Computed values

mBEEF run on Ga4Al4N5As3 [Cm] finished: density of states within about 0.4 eV of the Fermi level = 0.055 states/eV per atom
r2SCAN run on tetragonal Pt3Al [P4/mbm], Be_Pt center (site 3 of 3), 1 in 24 finished: density of states within about 0.4 eV of the Fermi level = 0.469 states/eV per atom
HSE06 run on MgPd3P [P-1], Pd_P (q = 0) center, 30-atom cell finished: density of states within about 0.4 eV of the Fermi level = 0.312 states/eV per atom
LDA run on InAlBSb3 [Imm2] finished: density of states within about 0.4 eV of the Fermi level = 0.093 states/eV per atom
v2-sregTM run on NbV2 [Fd-3m], Nb_V (q = 0) center, 24-atom cell finished: density of states within about 0.4 eV of the Fermi level = 1.208 states/eV per atom
PBEsol run on Ta2Nb3 [Fmmm] finished: density of states within about 0.4 eV of the Fermi level = 1.371 states/eV per atom
HSE06 run on Y6As3TeS2 [C2/m], neutral As vacancy (site 1 of 2), 36-atom cell finished: density of states within about 0.4 eV of the Fermi level = 0.335 states/eV per atom
PBEsol run on Ge7Si3C4 [Cm] finished: density of states within about 0.4 eV of the Fermi level = 0.188 states/eV per atom